Computed values

With HSE, we obtain for AuLiI4 [C2/c, No. 15] a calculated least direct gap of 1.33 eV.
Calculations on Re3Se2Br5 [R3, No. 146] with HSE yield a calculated least direct gap of 2.67 eV.